Simulation summary

formula, system, functional, remark, segregation energy from a substitutional site in bulk Cu (negative if bound) [eV]
Mg at the Σ5 symmetric tilt grain boundary on the (210) plane with [001] tilt axis in fcc Cu, "solute swapped for a Cu atom 2.6 Å from the plane of the boundary, one per 0.86 nm² of boundary area", r2SCAN, this method missed its lab check, -0.08